{"compound": "ramanite-(Cs) (CsB5O6(OH)4·2H2O)", "method": "r²SCAN+rVV10", "bulk modulus B [GPa]": 26}